First-principles data

crystal, space group, system, functional, remark, result
Ag2InAlO4, P-3m1, "N on O's site, site 2d at 1/3 2/3 0.09", hybrid DFT (HSE06), further charges may be stable, E(0/−1) - E_VBM 0.93 eV; E_CBM - E(0/−1) 1.12 eV
YAB (YAB), -, Mg at the Y position, DD-RSH-CAM, further charges may be stable, E(0/−1) - E_VBM 2.15 eV; E_CBM - E(0/−1) 7.49 eV
Sr2Al6O11, Pnnm, "O-site vacancy, Wyckoff position 8h (0.15, 0.95, 0.16)", DD-RSH-CAM, further charges may be stable, E(+2/+1) - E_VBM 4.89 eV; E_CBM - E(+2/+1) 3.25 eV; E(+1/0) - E_VBM 5.26 eV; E_CBM - E(+1/0) 2.88 eV
HfZrO4, Pc, "F on O's site next to a vacancy of Zr, an ordered alloy", PBE0, F_O–v_Zr(+1) can rearrange into a lower defect; the host may rearrange around F_O–v_Zr(+1); the host may rearrange around F_O–v_Zr(0); F_O–v_Zr can rearrange into a lower defect, E(+1/0) - E_VBM 1.48 eV
PbSe2 (lead diselenide), Pa-3, N at the Se position, r2SCAN+rVV10 with HSE06 band edges, -, E(0/−1) - E_VBM 0.01 eV; E_CBM - E(0/−1) 0.91 eV; E(−1/−2) - E_VBM 0.03 eV; E_CBM - E(−1/−2) 0.89 eV; E(−2/−3) - E_VBM 0.06 eV; E_CBM - E(−2/−3) 0.86 eV
ThNI, P4/nmm, N vacancy, hybrid DFT (HSE06), further charges may be stable, E(+3/+2) - E_VBM 1.12 eV; E_CBM - E(+3/+2) 2.59 eV; E(+2/+1) - E_VBM 1.99 eV; E_CBM - E(+2/+1) 1.72 eV
LiAsF6, R-3, As on Li's site, r2SCAN with HSE06 band edges, further charges may be stable, E(+2/0) - E_VBM 4.69 eV; E_CBM - E(+2/0) 3.68 eV; E(0/−1) - E_VBM 6.06 eV; E_CBM - E(0/−1) 2.32 eV; E(−1/−2) - E_VBM 6.32 eV; E_CBM - E(−1/−2) 2.05 eV
Na2Sb4O7, C2/c, "Te on Sb's site, site 8f at 0.21 0.43 0.28", r2SCAN with HSE06 band edges, -, E(+1/−3) - E_VBM 2.75 eV; E_CBM - E(+1/−3) 1.29 eV